Calculated properties

r2SCAN+rVV10 predicts that initially bare rutile TiO2(110), after adsorbing 3.5 HF per nm² (1.15 nm² cell) (remark: a rebuilt layer, which a real surface needn't reach; sensitive to the slab's thickness) has a mean Bader charge (added H bonded to 1 O) of 0.64 e and a mean H-O bond length (added H bonded to 1 O) of 0.975 Å.

r2SCAN+rVV10 gives initially bare Si0.5Ge0.5(100), with buckled dimers (p(2×2)), after adsorbing 6.5 Br per nm² (1.23 nm² supercell) (remark: one random arrangement of the alloy) a mean Bader charge (added Br bonded to 1 Ge) of -0.43 e and a mean Br-Ge bond length (added Br bonded to 1 Ge) of 2.314 Å.

r2SCAN+rVV10 predicts that hydroxylated α-Al₂O₃(0001) with 15.3 × 10¹⁴ bridging OH cm⁻², after replacing 0.7 × 10¹⁴ OH cm⁻² by Br (1.37 nm² supercell) has a mean Bader charge (added Br bonded to 1 Al) of -0.78 e and a mean Br-Al bond length (added Br bonded to 1 Al) of 2.862 Å.

r2SCAN+rVV10 predicts that α-cristobalite SiO2(101) with 4.9 F per nm², after replacing 0.6 O per nm² by 2 F each (1.63 nm² cell) has a mean Bader charge (added F bonded to 1 Si) of -0.86 e and a mean F-Si bond length (added F bonded to 1 Si) of 1.573 Å.

r2SCAN+rVV10 gives initially bare TiN(100), after replacing 8.4 N per nm² by 2 O each (0.71 nm² cell) (remark: a rebuilt layer, which a real surface needn't reach) a mean Bader charge (added O bonded to 3 Ti) of -1.25 e and a mean O-Ti bond length (added O bonded to 3 Ti) of 1.979 Å.

r2SCAN+rVV10 gives AlN(10-10), with one F on each top Al and one H on each top N, after adsorbing 8.6 HF per nm² (0.93 nm² cell) (remark: a rebuilt layer, which a real surface needn't reach) a mean Bader charge (added F bonded to 1 Al) of -0.89 e and a mean F-Al bond length (added F bonded to 1 Al) of 1.684 Å.

r2SCAN+rVV10 gives Si(100)-(2×1), with one H on each dimer atom, after replacing 6.8 H per nm² by I (1.18 nm² cell) a mean Bader charge (added I bonded to 1 Si) of -0.52 e and a mean I-Si bond length (added I bonded to 1 Si) of 2.455 Å.

r2SCAN+rVV10 gives aluminum (110) surface, bare before adsorption, with 4.4 × 10¹⁴ I atoms/cm² adsorbed (0.90 nm² supercell) a mean Bader charge (added I bonded to 2 Al) of -0.74 e and a mean I-Al bond length (added I bonded to 2 Al) of 2.788 Å.

r2SCAN+rVV10 predicts that initially bare Ge(100), with buckled dimers (p(2×2)), after adsorbing 4.7 HCl per nm² (1.28 nm² cell) (remark: a rebuilt layer, which a real surface needn't reach) has a mean Bader charge (added Cl bonded to 1 Ge) of -0.54 e and a mean Cl-Ge bond length (added Cl bonded to 1 Ge) of 2.170 Å.

r2SCAN+rVV10 gives the GaN(0001) surface precovered with 3/4 ML OH and 1/4 ML H₂O atop Ga, with 5.7 HF per nm² then adsorbed (1.05 nm² supercell) (remark: a rebuilt layer, which a real surface needn't reach; the polar slab has an unscreened field; the starting surface has a lower form) a mean Bader charge (added H bonded to 1 N) of 0.43 e and a mean H-N bond length (added H bonded to 1 N) of 1.022 Å.

r2SCAN+rVV10 gives the initially bare monoclinic HfO₂ (1̄11) surface at a HCl coverage of 3.1 nm⁻² (1.31 nm² supercell) (remark: a rebuilt layer, which a real surface needn't reach) a mean Bader charge (added Cl bonded to 1 Hf) of -0.71 e and a mean Cl-Hf bond length (added Cl bonded to 1 Hf) of 2.503 Å.

r2SCAN+rVV10 predicts that initially bare Ir(100), after adsorbing 6.8 H per nm² (1.18 nm² cell) has a mean Bader charge (added H bonded to 2 Ir) of -0.15 e and a mean H-Ir bond length (added H bonded to 2 Ir) of 1.788 Å.

r2SCAN+rVV10 predicts that N-adsorbed RuAl(110) (θ = 16.0 N/nm², initially adsorbate-free surface) (1.00 nm² supercell) (remark: a rebuilt layer, which a real surface needn't reach; r2SCAN+rVV10's magnetism here may be an artefact) has a mean Bader charge (added N bonded to 3 Al and 2 Ru, with at least one of those over 0.6 Å above it) of -2.05 e, a mean N-Al bond length (added N bonded to 3 Al and 2 Ru, with at least one of those over 0.6 Å above it) of 1.905 Å and a mean N-Ru bond length (added N bonded to 3 Al and 2 Ru, with at least one of those over 0.6 Å above it) of 2.177 Å.

r2SCAN+rVV10 gives surface-hydroxylated hexagonal La₂O₃(0001) with a rearranged, OH-bearing structure, after replacement of 2.5 × 10¹⁴ OH/cm² with Cl (1.20 nm² supercell) a mean Bader charge (added Cl bonded to 3 La) of -0.78 e and a mean Cl-La bond length (added Cl bonded to 3 La) of 3.059 Å.

r2SCAN+rVV10 predicts that copper (111) surface, bare before adsorption, with 13.7 × 10¹⁴ S atoms/cm² adsorbed (0.66 nm² supercell) (remark: a rebuilt layer, which a real surface needn't reach) has a mean Bader charge (added S bonded to 5 Cu, with at least one of those over 0.6 Å above it) of -0.78 e and a mean S-Cu bond length (added S bonded to 5 Cu, with at least one of those over 0.6 Å above it) of 2.295 Å.

r2SCAN+rVV10 predicts that hydroxylated bixbyite In₂O₃(111) (3.4 bridging OH/nm²) after adsorption of 2.3 HF/nm² (1.78 nm² supercell) (remark: a rebuilt layer, which a real surface needn't reach) has a mean Bader charge (added F bonded to 1 In) of -0.78 e and a mean F-In bond length (added F bonded to 1 In) of 2.049 Å.